{"compound": "Fe2Si", "space_group": "P4/mmm", "method": "DFT-r2SCAN", "bulk modulus [GPa]": 229}
{"compound": "Al3Sb3Sc10", "space_group": "P-62m", "method": "DFT-r2SCAN", "bulk modulus [GPa]": 77}
{"compound": "LaNiP2Ru", "space_group": "I-4m2", "method": "DFT-r2SCAN", "bulk modulus [GPa]": 118}
{"compound": "Mg4RhZn3", "space_group": "P4/mmm", "method": "DFT-r2SCAN", "bulk modulus [GPa]": 73}
{"compound": "Co2PSiY", "space_group": "I4mm", "method": "DFT-r2SCAN", "bulk modulus [GPa]": 154}
{"compound": "Al3Zn5", "space_group": "R-3m", "method": "DFT-r2SCAN", "bulk modulus [GPa]": 87}
{"compound": "AuB2Ti2", "space_group": "Cmmm", "method": "DFT-r2SCAN", "bulk modulus [GPa]": 203}
{"compound": "CaCoZn3", "space_group": "Cmcm", "method": "DFT-r2SCAN", "bulk modulus [GPa]": 69}
{"compound": "Co2NTa4", "space_group": "Fd-3m", "method": "DFT-r2SCAN", "bulk modulus [GPa]": 261}
{"compound": "RuZn3", "space_group": "Pm-3m", "method": "DFT-r2SCAN", "bulk modulus [GPa]": 160}
{"compound": "Bi3Ca7N2", "space_group": "I4/mmm", "method": "r2SCAN+rVV10", "bulk modulus [GPa]": 53}
{"compound": "B4Ca2Co5", "space_group": "Fmmm", "method": "DFT-r2SCAN", "bulk modulus [GPa]": 169}